Calculated properties

- 2% biaxially compressed free-standing ML 2H-WS2 containing one C_S defect: HSE06 (remark: not checked against measurements) formation energy when neutral (from graphite and α-S) 3.97 eV
- Cl on Se's site beside a vacancy of Se across the layer in free-standing monolayer 2H-MoSe2: HSE06 (remark: a lower bound, as the guest's own compounds aren't counted; not checked against measurements) formation energy when neutral (Mo-rich, with Cl from Cl2 gas) 0.84 eV, formation energy when neutral (Se-rich, with Cl from Cl2 gas) 3.15 eV
- freestanding monolayer h-BN with Hf substituted at the B site: HSE06 (remark: depends on the cell's size; not checked against measurements) formation energy when neutral (from hcp Hf and α-B) 4.08 eV
- substitutional Sn on the Mo site with an adjacent H adatom in freestanding single-layer 2H-MoS2: HSE06 (remark: a lower bound, as the guest's own compounds aren't counted; not checked against measurements) formation energy when neutral (Mo-rich, with Sn from α-Sn and H from H2 gas) 5.63 eV, formation energy when neutral (S-rich, with Sn from α-Sn and H from H2 gas) 2.71 eV
- single Al atom adsorbed on the S side of free-standing 2H Janus MoSSe monolayer: r2SCAN+rVV10 (remark: depends on the cell's size; a carrier spreads over the cell; not checked against measurements) formation energy when neutral (from fcc Al) 1.85 eV
- adjacent Nb-on-W and O-on-Se substitution pair in suspended monolayer 2H-WSe2: r2SCAN+rVV10 (remark: a lower bound, as the guest's own compounds aren't counted; not checked against measurements) formation energy when neutral (W-rich, with Nb from bcc Nb and O from O2 gas) -3.74 eV, formation energy when neutral (Se-rich, with Nb from bcc Nb and O from O2 gas) -4.55 eV
- CO on Se's site in free-standing monolayer 1T-PtSe2: HSE06 (remark: depends on the cell's size; a hybrid suits the metal reservoir poorly; a lower bound, as the guest's own compounds aren't counted; not checked against measurements) formation energy when neutral (Pt-rich, with C from graphite and O from O2 gas) -0.05 eV, formation energy when neutral (Se-rich, with C from graphite and O from O2 gas) 0.73 eV
- Os_Pt point defect in suspended monolayer 1T-PtS2: rev-vdW-DF2 (remark: not checked against measurements) formation energy when neutral (from hcp Os and fcc Pt) 1.58 eV